Crystal, Space group, Functional, Long-wavelength index of refraction, High-frequency dielectric constant, 589 nm refractive index, Δn(λ → ∞), Optical anisotropy Δn (589 nm), Abbe no.
Rb₃Ni₂PaO₆, "C2/m, No. 12", r2SCAN+U shifted to the HSE06 gap, 1.91, 3.65, 1.94, 0.073, 0.080, 40